Calculated properties

Task: estimate the r2SCAN result for phosphorus substituted on an Ni site at the coincidence interface of Pnma NiSi(010) with Ta-terminated TaN(0001) in the WC structure (substituting on the most compressed Ni site, one solute atom per 1.42 nm², matched at 5:19 surface cells, rotated by 7.4°, TaN strained by 3.5% and -3%) (remark: not checked against measurements; an idealized interface, with no sites tried inside the TaN).
Answer: segregation energy from a substitutional site in bulk NiSi (negative if bound) -1.29 eV